{"compound": "the gas-phase dissociation CuH(vtms) → Cu(vtms) + H", "system": "vtms: vinyltrimethylsilane", "method": "PBE0-D3(BJ)//ωB97X-D3(BJ)", "remark": "not checked against measurements", "bond cleavage energy at 0 K [eV]": 3.41}
{"compound": "unimolecular decomposition of CrO2F2(g) to CrOF2(g) and O(g)", "method": "r²SCAN-D4//ωB97X-D3(BJ)", "remark": "not checked against measurements; the double hybrid and the other functionals disagree", "bond cleavage energy at 0 K [eV]": 4.78}
{"compound": "gas-phase dissociation MePO3H2 → CH3PO2OH + H", "system": "parent molecule: methylphosphonic acid", "method": "PBE0-D3(BJ)//ωB97X-D3(BJ)", "remark": "not checked against measurements", "bond cleavage energy at 0 K [eV]": 4.59}
{"compound": "gas-phase dissociation GeMe3(NMe2) → GeMe3 + NMe2", "method": "ωB97M-V//ωB97X-D3(BJ)", "remark": "not checked against measurements", "bond cleavage energy at 0 K [eV]": 3.23}
{"compound": "cleavage of the Rh(OAc)–OAc bond in gas-phase Rh(OAc)2", "method": "PBE0-D3(BJ)//ωB97X-D3(BJ)", "remark": "not checked against measurements", "bond cleavage energy at 0 K [eV]": 3.91}
{"compound": "gas-phase dissociation Ga(NMe2)2 → Ga(NMe2) + NMe2", "method": "r²SCAN-D4//ωB97X-D3(BJ)", "remark": "not checked against measurements", "bond cleavage energy at 0 K [eV]": 1.04}
{"compound": "gas-phase dissociation HfCp(OH)2 → HfCp(OH) + OH", "method": "r²SCAN-D4//ωB97X-D3(BJ)", "remark": "not checked against measurements", "bond cleavage energy at 0 K [eV]": 5.60}
{"compound": "unimolecular decomposition of CH2FI(g) to CH2F(g) and I(g)", "method": "B2GP-PLYP-D3(BJ)//ωB97X-D3(BJ)", "remark": "not checked against measurements", "bond cleavage energy at 0 K [eV]": 2.17}
{"compound": "gas-phase dissociation Ti(iPr)Cl3 → Ti(iPr)Cl2 + Cl", "method": "B2GP-PLYP-D3(BJ)//ωB97X-D3(BJ)", "remark": "not checked against measurements", "bond cleavage energy at 0 K [eV]": 4.45}
{"compound": "gas-phase dissociation Mo(cod)(CO)2 → Mo(cod)(CO) + CO", "system": "cod: 1,5-cyclooctadiene", "method": "r²SCAN-D4//ωB97X-D3(BJ)", "remark": "not checked against measurements", "bond cleavage energy at 0 K [eV]": 2.15}
{"compound": "cleavage of the TaCl4–O2CH bond in gas-phase TaCl4(O2CH)", "method": "ωB97M-V//ωB97X-D3(BJ)", "remark": "not checked against measurements", "bond cleavage energy at 0 K [eV]": 4.21}
{"compound": "gas-phase dissociation WF5(NEtMe) → WF4(NEtMe) + F", "method": "B2GP-PLYP-D3(BJ)//ωB97X-D3(BJ)", "remark": "not checked against measurements", "bond cleavage energy at 0 K [eV]": 4.53}
{"compound": "the gas-phase dissociation GeCl2(CO) → GeCl(CO) + Cl", "method": "PBE0-D3(BJ)//ωB97X-D3(BJ)", "remark": "not checked against measurements", "bond cleavage energy at 0 K [eV]": 3.61}
{"compound": "unimolecular decomposition of ZrOI2(g) to ZrI2(g) and O(g)", "method": "r²SCAN-D4//ωB97X-D3(BJ)", "remark": "not checked against measurements", "bond cleavage energy at 0 K [eV]": 7.61}
{"compound": "gas-phase dissociation PO(OMe) → P(OMe) + O", "method": "ωB97M-V//ωB97X-D3(BJ)", "remark": "not checked against measurements", "bond cleavage energy at 0 K [eV]": 7.24}
{"compound": "gas-phase dissociation GeH2Me → GeHMe + H", "method": "CCSD(T)//ωB97X-D3(BJ)", "remark": "not checked against measurements", "bond cleavage energy at 0 K [eV]": 2.38}
{"compound": "the gas-phase dissociation Sb(iPr)Cl2 → SbCl2 + iPr", "method": "ωB97M-V//ωB97X-D3(BJ)", "remark": "not checked against measurements", "bond cleavage energy at 0 K [eV]": 2.28}
{"compound": "unimolecular decomposition of HfCl3(NC4H8)(g) to HfCl2(NC4H8)(g) and Cl(g)", "system": "ligand: pyrrolidino", "method": "B2GP-PLYP-D3(BJ)//ωB97X-D3(BJ)", "remark": "not checked against measurements", "bond cleavage energy at 0 K [eV]": 5.36}
{"compound": "unimolecular decomposition of SiH2(g) to SiH(g) and H(g)", "method": "r²SCAN-D4//ωB97X-D3(BJ)", "remark": "not checked against measurements", "bond cleavage energy at 0 K [eV]": 3.11}
{"compound": "unimolecular decomposition of InClI(g) to InI(g) and Cl(g)", "method": "CCSD(T)//ωB97X-D3(BJ)", "remark": "not checked against measurements", "bond cleavage energy at 0 K [eV]": 1.95}
{"compound": "the gas-phase dissociation TiMeF → TiMe + F", "method": "B2GP-PLYP-D3(BJ)//ωB97X-D3(BJ)", "remark": "not checked against measurements", "bond cleavage energy at 0 K [eV]": 6.42}
{"compound": "gas-phase dissociation CF2=CFCH=CH2 → C2F3 + C2H3", "system": "parent molecule: 1,1,2-trifluoro-1,3-butadiene", "method": "B2GP-PLYP-D3(BJ)//ωB97X-D3(BJ)", "remark": "not checked against measurements", "bond cleavage energy at 0 K [eV]": 5.35}
{"compound": "gas-phase dissociation IrMe(CO)4 → Ir(CO)4 + CH3", "method": "B2GP-PLYP-D3(BJ)//ωB97X-D3(BJ)", "remark": "not checked against measurements", "bond cleavage energy at 0 K [eV]": 2.38}
{"compound": "gas-phase fragmentation of Cu(OAc) into atomic copper and OAc", "method": "ωB97M-V//ωB97X-D3(BJ)", "remark": "not checked against measurements", "bond cleavage energy at 0 K [eV]": 3.57}